First-principles data

cubic columbium (space group Im-3m, cubic) | BEEF-vdW | bulk modulus B: 168 GPa [measured: bulk modulus 169 GPa (bcc)]